First-principles data

## CsYCdSe₃ (Cmcm, #63), point defect Mg_Y
HSE06 results
(1+/1-) transition level above the valence band: 0.65 eV
(1+/1-) transition level below the conduction band: 2.48 eV

## InNbTeO5(TeO3) (Pca21), neutral Te vacancy, site 4a at 0.21 0.75 0.15, Te-rich
r²SCAN results
ΔM_tot: 0.0 μ_B